compound, case, method, remark, binding energy (positive if bound) relative to interstitial F 7.8 Å into the Si (Fermi level at the VBM of Si) [eV], binding energy (positive if bound) relative to interstitial F 7.8 Å into the Si (Fermi level at mid-gap of Si) [eV], binding energy (positive if bound) relative to interstitial F 7.8 Å into the Si (Fermi level at the CBM of Si) [eV]
SiO2 on Si(110), "Si dangling bond (backed by three Si, a centre of the Pb family) with added F near the interface, 0.8 Å into the Si from interface 2", r²SCAN, "one site in one model; the site was built around H, so may be tight; a lower structure may be missing; not checked against measurements", 2.45, 2.83, 2.82